DFT results

## PbGeSi$_3$ [C2/m]
HSE results
theoretical energy band gap: 0.42 eV

## anatase TiO2 [I41/amd], +1% biaxial strain in the (001) plane
GGA-PBEsol results
theoretical smallest valence-to-conduction band gap at the same k-point: 2.357 eV
measured: unstrained TiO2 (anatase, I41/amd): smallest direct gap 3.5 eV

## Lu5CSe4 [I4/m]
GGA-PBEsol results
density of states within about 0.2 eV of the Fermi energy: 0.408 states/eV per atom
shear modulus (VRH average): 51.98 GPa
modulus of elasticity (Hill average): 131.2 GPa
ν$_H$: 0.262
polycrystalline longitudinal sound velocity: 4.036 km/s
polycrystalline shear wave velocity: 2.291 km/s

## V$_2$TiHfSe$_2$Te$_6$ [P1], on the lattice of HfTiZr2Se2Te6
HSE06+D3(BJ) results
net spin moment: 0.25 μB per atom

## Co$_3$V [P6$_3$/mmc], +3% biaxial strain in the (0001) plane, other dimensions held
MS0 results
density of states within about 0.4 eV of the Fermi energy: 0.675 states/eV per atom

## PbGe$_3$Si$_{14}$C$_2$ [Pm], +2% biaxial strain in the (100) plane, other dimensions held
r²SCAN results
average distance from each atom to its closest neighbor: 2.264 Å
distance from germanium to the closest atom in its first coordination shell: 2.269 Å
longest Ge–X distance (X = first-shell neighbor): 2.503 Å

## Pb$_2$TiLiO$_6$ [I4/m]
r2SCAN+rVV10 results
density of states within about 0.2 eV of the Fermi energy: 0.297 states/eV per atom

## L12 Ni$_3$Ge [Pm$\bar{3}$m]
HISS results
theoretical energy band gap: 0.00 eV

## In$_2$Se$_3$S$_2$ [Cm]
HSE results
elastic-constant Debye temperature T$_D$: 201.4 K

## W$_2$Ni$_2$Si$_3$Ge [P4mm]
WC results
volume: 13.1 Å³/atom

## BiCoLa$_4$Sb [Amm2]
r²SCAN results
theoretical energy band gap: 0.00 eV

## Ni$_2$PtPdGe$_2$ [P4mm]
r²SCAN results
density of states within about 0.2 eV of the Fermi energy: 0.184 states/eV per atom

## VMnInF$_6$ [P$\bar{3}$1c]
r²SCAN results
ρ: 3.746 g/cm^3
average distance from each atom to its closest neighbor: 2.059 Å
unit-cell edge length a: 5.503 Å
lattice constant c: 11.31 Å

## monoclinic indium orthotantalate, +2% biaxial strain in the (010) plane, other dimensions held
DD-RSH-CAM results
theoretical smallest valence-to-conduction band gap at the same k-point: 6.116 eV
median optical excitation energy: 10.46 eV

## Nb$_3$TaTi [Fmm2]
r²SCAN results
volume: 17.8 Å³/atom

## Ni$_3$Co$_5$Fe$_2$ [P3m1]
PET-OMat-S (machine-learned potential) results
volume: 11.0 Å³/atom

## Ti$_2$FeSi$_2$ [P4/mbm]
GGA-PBEsol results
net spin moment: 0.16 μB per atom

## W$_4$Te$_3$Se$_5$ [Cm]
PBE0@PBE results
theoretical energy band gap: 1.93 eV

## ScB$_6$As$_7$ [R3]
r²SCAN results
ρ: 4.874 g/cm^3
average distance from each atom to its closest neighbor: 2.113 Å
unit-cell edge length a: 9.223 Å
lattice constant c: 8.800 Å
avg. NN distance at the Sc site (4 neighbors): 2.536 Å

## Zn$_2$MgF$_6$ [P$\bar{3}$1m]
GGA-PBEsol results
second-order elastic constant C$_{33}$: 116.8 GPa
second-order elastic constant C$_{44}$: 54.69 GPa
ν$_H$: 0.318
polycrystalline longitudinal sound velocity: 5.931 km/s
polycrystalline shear wave velocity: 3.062 km/s
elastic-constant Debye temperature T$_D$: 456.5 K

## Cl [Cmce]
PBEsol+D3(BJ) results
orientationally averaged effective hole mass (harmonic average): 2.617 m_e

## TiTa4Re5 [P4/mmm], on the lattice of TiTa4Mn5
GGA-PBEsol results
density of states within about 0.2 eV of the Fermi energy: 0.470 states/eV per atom
shear modulus (VRH average): 209.3 GPa
modulus of elasticity (Hill average): 550.6 GPa
second-order elastic constant C$_{11}$: 790.6 GPa
second-order elastic constant C$_{12}$: 343.8 GPa
second-order elastic constant C$_{13}$: 352.0 GPa

## phosphorus trihydride [Ama2]
HSE06+D3(BJ) results
volume: 13.6 Å³/atom

## Ta5Cr2 [R-3m], -1.5% biaxial strain in the (0001) plane
r²SCAN results
unit-cell edge length a: 4.460 Å
lattice constant c: 19.41 Å
ρ: 15.02 g/cm^3
average distance from each atom to its closest neighbor: 2.658 Å
distance from tantalum to the closest atom in its first coordination shell: 2.627 Å
longest Ta–X distance (X = first-shell neighbor): 3.205 Å